Simulation summary

formula & space group & system & theory & average bond length from Hg to its 3 closest atoms [Å] & average bond length from Cd to its 3 closest atoms [Å] \\
\hline
ordered Cs$_{0.25}$K$_{0.75}$Cd$_{0.5}$Hg$_{0.5}$Sb & Pm, No. 6 & m/n superlattice, m = 1, n = 1 & DFT (PBE) & 2.835 & 2.832 \\